Computed values

At the RPBE//r2SCAN+rVV10 level, the reaction Y* + 3 F* + HCl(g) → Y vacancy + YF2Cl(g) + HF(g) at a top Y atom (originally bonded to 3 O and 3 F) on fluorine-terminated bixbyite-type Y$_2$O$_3$(111) with a F surface density of 3.1 nm⁻² (1.94 nm² cell) (remark: r2SCAN+rVV10 missed its lab check on which materials etch) shows an overall reaction energy per removed atom of 6.15 eV.

At the B2GP-PLYP-D3(BJ)//ωB97X-D3(BJ) level, the reaction RhH$_2$F(g) + e⁻ → RhH$_2$(g) + F⁻(g) (remark: not checked against measurements; a species has a lower, rearranged form) shows a reaction threshold energy from thermochemistry at 0 K of 0.25 eV.

According to rev-vdW-DF2, the reaction CHOH* → COH* + H* on Co/Si-terminated CoSi2(110) (remark: this method missed its lab check) has an E$_a$ from the adsorbed reactant of 1.02 eV.

At the transition-state theory on r2SCAN-D4//PBE0-D3(BJ) level, the gas-phase reaction SiMe2(OMe)2 + NH3 → SiMe2(NH2)(OMe) + MeOH (remark: not checked against measurements; the barrier from the reactants' complex may be much higher) shows a log10 k$_{eff}$ (s⁻¹) per molecule at 100 Pa co-reactant pressure and 200 °C of -11.4, a log10 k$_{eff}$ (s⁻¹) per molecule at 100 Pa co-reactant pressure and 300 °C of -9.0 and a log10 k$_{eff}$ (s⁻¹) per molecule at 100 Pa co-reactant pressure and 400 °C of -7.3.

At the rev-vdW-DF2 level, Al(CH$_3$CH(CH$_2$)CH$_3$)2(ads) on NiAl(110) terminated by a mixed Al/Ni layer (remark: this method missed its lab check) shows a formation energy E$_f$ with respect to solid aluminum and gaseous CH$_4$ and H$_2$ of 3.69 eV.

According to HSE06, a rhodium-on-hafnium substitution in monoclinic HfO$_2$ (net spin 1 μB at charge -2 and 0 μB at charge -3, in a metastable form at charge -2) (remark: the host also self-traps holes; such values missed their lab check) has a photoluminescence linewidth at 0 K for recombination of a valence-band hole with the defect in charge state -3 of 0.48 eV.

According to transition-state theory on r2SCAN+rVV10, MoO2Cl2 adsorbed on a full inhibitor layer of butyl(dimethylamino)dimethylsilane (bound by SiMe2(nBu)(NMe2) + H* → SiC6H15* + C2H7N; 2.1 per nm²), less one molecule per cell, on amorphous SiO2 with 4.1 OH per nm² (1.45 nm² cell, gas at 10 Pa) (remark: not checked against measurements; one patch of a glass that a learned potential made; the slab has a lower form; with estimated vibrations) has a log10(equilibrium coverage) of the molecularly adsorbed species at 400 °C, as a fraction of sites and with reactions neglected of -8.2.

At the scalar-relativistic r2SCAN level, the P–Ir pair (neutral atoms, isolated) (lowest electronic state found) shows a highest occupied molecular orbital energy at a separation of 0.25 Å of -4.66 eV, a highest occupied molecular orbital energy at a separation of 0.3 Å of -4.15 eV, a highest occupied molecular orbital energy at a separation of 0.35 Å of -4.48 eV, a highest occupied molecular orbital energy at a separation of 0.4 Å of -5.30 eV, a highest occupied molecular orbital energy at a separation of 0.45 Å of -5.46 eV and a highest occupied molecular orbital energy at a separation of 0.5 Å of -5.82 eV.

At the B2GP-PLYP-D3(BJ)//ωB97X-D3(BJ) level, gaseous Fe(chd)(CO)2 (name: dicarbonyl(1,3-cyclohexadiene)iron) (remark: the triplet is spin-contaminated, so the true gap may differ much; a ground state's spin is unsure) shows an electronic energy of the triplet state with respect to the singlet state of 1.36 eV.

At the HISS level, an iridium interstitial defect in wurtzite GaN (P6$_3$mc) (net spin 1 μB at charge +2 and 0 μB at charge +1) (remark: one charge is never the lowest (negative U); such values missed their lab check) shows a vertical optical emission energy, conduction band to defect, charge +2 before capture of 2.07 eV, a vertical defect-to-conduction-band transition energy, initial charge +1 of 3.39 eV, a vertical optical emission energy, defect to valence band, charge +1 before capture of 0.67 eV and a vertical photoionization energy for hole emission from charge state +2 of 1.99 eV.

At the r2SCAN level, a pair made of a vacancy on the zinc sublattice and a hydrogen interstitial defect in InGaZnO$_4$ (P2/m) (Ga and Zn ordered in rows, charge -1, Cs symmetry, local vibrational mode: the 2nd highest of 3, a bend or wag of H across its bond to O) shows a harmonic vibrational frequency of 811 cm⁻¹ and a harmonic wavenumber after ¹⁶O → ¹⁸O isotopic substitution of one oxygen atom 0.98 Å from the defect's hydrogen of 808 cm⁻¹.

At the binary-encounter-Bethe (BEB) theory on Hartree-Fock orbitals with an ωB97M-V threshold level, gaseous ZrCpF2 (name: (cyclopentadienyl)difluorozirconium) (remark: not checked against measurements; Hartree-Fock's electronic state may differ from DFT's) shows a total ionization cross section at an incident electron energy of 8 eV of 0.186 Å², a total ionization cross section at an incident electron energy of 10 eV of 0.541 Å², a total ionization cross section at an incident electron energy of 12 eV of 1.38 Å², a total ionization cross section at an incident electron energy of 15 eV of 2.48 Å², a total ionization cross section at an incident electron energy of 20 eV of 5.30 Å² and a total ionization cross section at an incident electron energy of 30 eV of 10.1 Å².